Computed values

According to DFT-HSE06, CsMgZn₃P₃ (Pmm2) has a calculated least direct gap of 1.32 eV and a calculated band gap with spin-orbit coupling of 1.30 eV.